Computed values

| Crystal | Space group | Theory | Calculated VBM–CBM gap [eV] |
|---|---|---|---|
| Sr₃P₂ | Ia-3, cubic | HSE | 2.02 |
| Cs₆RbSiAs₇S₁₅ | P1, triclinic | an optimally tuned hybrid with spin-orbit coupling | 3.39 |